DFT results

We ran DFT (r2SCAN) on tetragonal intermetallic RuNiPt₂ in P4/mmm, No. 123 and found that its density of states within about 0.2 eV of the Fermi energy is 1.072 states/eV per atom, its ⟨v_F⟩ is 2.698 10⁵ m/s, its spin polarisation in the vicinity of the Fermi level is -30.00 % and its largest single-site spin moment (m_max) is 1.168 μ_B.

When tetragonal intermetallic Mg₂Al₅ in I4/mmm, No. 139 ([110] axis strained by +2.4%, remaining dimensions unchanged) is calculated with WC, the density of states within about 0.2 eV of the Fermi energy is 0.391 states/eV per atom.

We ran vdW-DF on fluorite-type magnesium dihydride and found that its density of states within about 0.2 eV of the Fermi energy is 0.046 states/eV per atom and its total energy with respect to the rutile-type structure is 134.8 meV/atom.

When hexagonal Pt₆SnGeSi in P6̄, No. 174 is calculated with DFT (PBE), the density of states within about 0.2 eV of the Fermi energy is 0.194 states/eV per atom.

When orthorhombic ordered Zr₀.₅Ti₀.₅Si₀.₅Ge₀.₅ in Pmmm, No. 47 is calculated with DFT (PBEsol), the density of states within about 0.2 eV of the Fermi energy is 0.525 states/eV per atom and the ⟨v_F⟩ is 4.029 10⁵ m/s.

We ran DFT (LDA) on rhombohedral CuInAsCl in R3m, No. 160 and found that its density of states within about 0.2 eV of the Fermi energy is 0.399 states/eV per atom.

We ran DFT (PBEsol) on tetragonal intermetallic Co₂Cu in I4/mcm, No. 140 and found that its density of states within about 0.2 eV of the Fermi energy is 1.107 states/eV per atom, its spin polarisation in the vicinity of the Fermi level is -70.36 % and its largest single-site spin moment (m_max) is 1.699 μ_B.

When PtCu5 in P2/m is calculated with DFT (PBE), the density of states within about 0.2 eV of the Fermi energy is 0.317 states/eV per atom.

When hexagonal Pd₆Ge₂Si in P6̄, No. 174 is calculated with DFT (r2SCAN), the density of states within about 0.2 eV of the Fermi energy is 0.208 states/eV per atom.

We ran DFT (r2SCAN) on GaPt7 in Fm-3m and found that its density of states within about 0.2 eV of the Fermi energy is 1.069 states/eV per atom.

When RuIr in P4/mmm is calculated with DFT (PBE), the density of states within about 0.2 eV of the Fermi energy is 0.939 states/eV per atom and the ⟨v_F⟩ is 6.665 10⁵ m/s.

We ran DFT (PBEsol) on HfZr2TiSi4 in Pmm2 (at 6 GPa) and found that its density of states within about 0.2 eV of the Fermi energy is 0.414 states/eV per atom.

When orthorhombic ordered W₀.₂₅Mo₀.₇₅N in Imm2, No. 44 (-2.4% strain applied along the [001] axis) is calculated with DFT (LDA), the density of states within about 0.2 eV of the Fermi energy is 0.509 states/eV per atom, the E_strained − E_unstrained is 10.52 meV/atom and the axial stress under uniaxial loading (tensile positive) is -14.44 GPa.

When tetragonal iron nickel boride (FeNiB₂) in I4̄m2, No. 119 ((100) biaxial strain, ε = +3.6%) is calculated with DFT (PBE), the density of states within about 0.2 eV of the Fermi energy is 0.592 states/eV per atom, the spin polarisation in the vicinity of the Fermi level is -18.33 %, the largest single-site spin moment (m_max) is 1.466 μ_B, the E_strained − E_unstrained is 24.03 meV/atom and the average in-plane stress (tensile positive) is 12.93 GPa.

We ran DFT (LDA) on Fe4Ni in Fmmm (-1.5% biaxial strain in the (001) plane, other dimensions held) and found that its density of states within about 0.2 eV of the Fermi energy is 1.129 states/eV per atom, its spin polarisation in the vicinity of the Fermi level is 9.64 %, its largest single-site spin moment (m_max) is 1.957 μ_B, its E_strained − E_unstrained is 9.026 meV/atom and its average in-plane stress (tensile positive) is -9.485 GPa.

When monoclinic intermetallic Pd₃Ir in C2/c, No. 15 is calculated with DFT (LDA), the density of states within about 0.2 eV of the Fermi energy is 1.447 states/eV per atom.